Computed values

formula, symmetry, system, theory, remark, electron affinity χ [eV]
olivine FePO4, -, "(101) facet, terminated by 2 O over O, from the bulk band edges", DFT-HSE06, -, 5.4
SrMo3O14P2, P2_1/m, "(001) facet, terminated by O over O and O, from the bulk band edges", r2SCAN+U, -, 5.0
BaTe3, P-42_1m, "(110) facet, terminated by half a layer of Ba over Te, from the bulk band edges", DFT-HSE06, -, 2.1
InHgPSe, R3m, "(11-20) facet, terminated by InHgPSe over InHgPSe, from the bulk band edges", r2SCAN+rVV10, -, 5.2
Ru2Ge3, Pbcn, "(100) facet, terminated by half a layer of Ge over Ge and Ru, from the bulk band edges", DFT-HSE06, -, 3.6
BaC4O4, I4/mcm, "(310) facet, terminated by O (out of CO2) over half a layer of Ba, CO (out of CO2) and C, from the bulk band edges", DFT-HSE06, -, 1.7
Ta2NdRbO7, P4/mmm, "(100) facet, terminated by RbNdO2 over Ta2O5, from the bulk band edges", DFT-r2SCAN, 4f levels left out, 2.0
MnSr2Ge2O7 melilite, -, "(110) facet, terminated by GeO over 2 O, from the bulk band edges", DFT-HSE06, -, 2.1
AlPt2Ti2Sb, I-42d, "(101) facet, terminated by half a layer of Pt over TiSb, from the bulk band edges", DFT-r2SCAN, -, 3.6
orthorhombic MgSiO3 perovskite, -, "(010) facet, terminated by MgO over O, from the bulk band edges", DFT-HSE06, -, -1.5
Ba2FeGe2O7, P-421m, "(101) surface, ending in O over Ba, 2 O, Ge and FeO, from the bulk band edges", r2SCAN+U, -, 1.8
wolframite WNiO4, -, "(011) facet, terminated by O over Ni, from the bulk band edges", DFT-HSE06, -, 3.3
CuSiF6·4H2O, P21/c, "(111) surface, ending in F over 2 H, from the bulk band edges", DFT-HSE06, -, 3.7
Ba3MgPtO6, R-3c, "(01-12) surface, ending in O over BaMg, from the bulk band edges", DFT-HSE06, -, 0.2
Cu7LaO12, Im-3, "(100) facet, terminated by half a layer of O over 2 O and 4 Cu, from the bulk band edges", DFT-r2SCAN, -, 6.1
Sr4LiB3N6, Im-3m, "(100) facet, terminated by half a layer of Sr over N, from the bulk band edges", DFT-HSE06, "The ionisation energy lies outside the usual range, so it may be wrong", -1.2